Simulation summary

Mo diffusion along the Σ9 (221)[1-10] symmetric tilt grain boundary in fcc Rh by RPBE (remark: the same calculation in r2SCAN missed its lab check) → energy of Mo in the substitutional position above its ground-state configuration there 0.00 eV, energy difference between the substitutional Mo–vacancy pair on Rh sites and the most stable state of Mo there 1.33 eV, interstitial or interstitialcy Mo defect energy, with the most stable Mo state there as zero 1.90 eV
Mo diffusion along the coincident-site Rh(111)/SiO2(0001) heterointerface (O-terminated α-quartz SiO2), 13:4 surface unit cells, twist angle 13.9°, in-plane strain in SiO2 of -1.5% and -1.5% by GGA-PBEsol (remark: the same calculation in r2SCAN missed its lab check; an idealized interface) → energy of Mo in the substitutional position above its ground-state configuration there 0.02 eV, energy difference between the substitutional Mo–vacancy pair on Rh sites and the most stable state of Mo there 0.00 eV